Within r2SCAN with HSE06 band edges, interstitial oxygen in ilmenite ZnSnO$_3$ (in the growth limit that most favours this defect) is found to have a charge-state +2 formation energy (E$_F$ at the VB maximum) of 1.40 eV.
Within DFT (r2SCAN), the 193Ir Mössbauer spectrum of Y$_3$IrGa$_5$ in P-62m, no. 189 is found to have a Mössbauer quadrupole splitting of iridium of -0.76 mm/s, a principal EFG component V$_{zz}$ at the Ir site of -4.91 ×10²¹ V/m² and a η of the EFG at Ir of 0.00.
Within r2SCAN + SOC, Pt$_2$CrSe$_6$ in C2/m, no. 12 is found to have a magnetic anisotropy energy density of 1.03 MJ/m³ and a MAE of 1.3 meV per magnetic atom.
La$_2$IrTe in R-3m, no. 166 was studied in r2SCAN+rVV10, where its principal EFG component V$_{zz}$ at the Ir site equals -9.20 ×10²¹ V/m² and its η of the EFG at Ir equals 0.00.
Within DFT (r2SCAN), Sc4RhIr2Ga in R-3m is found to have a principal EFG component V$_{zz}$ at the Ir site of -1.54 ×10²¹ V/m², a η of the EFG at Ir of 0.00, a magnitude of the Ir quadrupole coupling constant of 30.4 MHz and a highest Ir NQR frequency of 15.2 MHz.
Within r2SCAN + SOC, Tl2CaMnCl6 in R-3 is found to have an orbital contribution to the Mn magnetic moment with spins oriented along the c axis of 0.004 μ_B and a Mn orbital magnetic moment (spin quantization axis along a) of 0.004 μ_B.
The 193Ir Mössbauer spectrum of La2IrAg in Pnma was studied in DFT (r2SCAN), where its Mössbauer quadrupole splitting of iridium equals 2.26 mm/s, its principal EFG component V$_{zz}$ at the Ir site equals 13.1 ×10²¹ V/m² and its η of the EFG at Ir equals 0.86.
Holes in Bi3SbTe6 in R-3m was studied in HSE06 + SOC, where its Seebeck coefficient α for a doping density of 1e+18/cm³ at 900 K equals 14 μV/K.